Within r²SCAN+rVV10, HgZn$_2$S$_3$ (No. 169) (remark: without LO-TO splitting) is found to have a maximum zone-center phonon frequency (no LO-TO splitting) of 335 1/cm.
Within r²SCAN+rVV10, Li$_4$ZnAs$_2$ (No. 160) (remark: without LO-TO splitting) is found to have a maximum zone-center phonon frequency (no LO-TO splitting) of 481 1/cm.